compound	symmetry	method	remark	E_f [eV atom⁻¹]
HfCuZn	No. 71	PET-OMAD-S (machine-learned potential)	-	-0.20
KScMnCl₆	No. 149	HSE06 hybrid DFT	-	-2.08
MgPb₂Sn₂Te₅	No. 44	DFT-LDA	doubtful: it includes the strain energy of another functional's geometry	-0.38
Ru2SiP	P4/mmm	vdW-DF2	-	-0.04
RbScC2S2O4	P-1	DFT (PBEsol)	-	-1.59
Hf₅Pt₃	No. 115	DFT (PBEsol)	-	-0.73
Au₄Ag	No. 139	PET-OMat-S (machine-learned potential)	-	-0.03
Zn2Cd2Se3Te	Pm	SevenNet-l3i5 (machine-learned potential)	-	-0.57
Ta₃Rh₅	No. 65	BEEF-vdW	-	-0.51
VCr7	I4/mmm	AM05	-	-0.04
Au₂Al₂STeSe₂	No. 5	MS2	doubtful: it includes the strain energy of another functional's geometry	-0.46
Cs₂KAt₃	No. 164	PET-MAD-S 1.6 (machine-learned potential)	doubtful: it relaxed to a cell whose proportions differ from the given one's by over 8%	-1.57
Zr2MoCu	Fm-3m	PET-OMAD-S (machine-learned potential)	-	-0.09
BaSr3I4Br4	Pm	r2SCAN+D3(BJ)	doubtful: it includes the strain energy of another functional's geometry	-2.48
La₂TaNb₃Au₄	No. 21	optB86b-vdW	doubtful: it includes the strain energy of another functional's geometry	-0.16
Sr₃Sc₂Cu₂O₅Se₂	No. 139	r2SCAN+D3(BJ)	-	-2.68
Tl2PtCl6	Fm-3m	DFT-LDA	doubtful: it includes the strain energy of another functional's geometry	-0.93
Ta₂ZnC	No. 166	r2SCAN+D3(BJ)	-	-0.43
CoPbF₆	No. 148	DFT (PBEsol)	-	-1.87
BaCaPtAl	R3m	AM05	-	-0.55
MoWSe₆	No. 85	r2SCAN meta-GGA	-	-0.21
MoPt₃	No. 59	optPBE-vdW	-	-0.29
NaBeAs	No. 194	r2SCAN meta-GGA	-	-0.54
Ta2Al3Sn	Fmmm	RPA@r2SCAN	-	-0.01